DFT results

TlSrYCl6 [P-31c, no. 163] by r²SCAN+rVV10 → E_f -2.41 eV per atom
Ti2Mo2Ru [I4/mmm, no. 139] by DFT-r2SCAN → E_f -0.45 eV per atom
PbTiO3 [P2_1/m, no. 11] by r²SCAN+rVV10 → E_f -2.51 eV per atom [experimental value: PbTiO3 (tetragonal, P4mm): formation enthalpy -1145.2 kJ/mol (298 K)]
LuFeBr [P-3m1, no. 164] by r²SCAN+rVV10 → E_f -0.91 eV per atom
Li2Mg3H8 [Cmce, no. 64] by DFT-r2SCAN → E_f -0.29 eV per atom
Pr3Sn [Pm-3m, no. 221] by DFT-r2SCAN → E_f -0.51 eV per atom
Pt8As [I4/mmm] by DFT-r2SCAN → E_f -0.01 eV per atom
Sr2MnInSe5 [Cmc2_1, no. 36] by r²SCAN+rVV10 → E_f -1.41 eV per atom
GeO2 [C2/c, no. 15] by DFT-r2SCAN → E_f -1.73 eV per atom [experimental value: GeO2 (phase not stated): formation enthalpy -580 kJ/mol (298 K)]
Cs2ReBrCl5 [I4mm, no. 107] by r²SCAN+rVV10 → E_f -1.64 eV per atom
DyWO4Br [P-1, no. 2] by DFT-r2SCAN → E_f -2.76 eV per atom
Ag5InGa2 [Immm, no. 71] by DFT-r2SCAN → E_f 0.02 eV per atom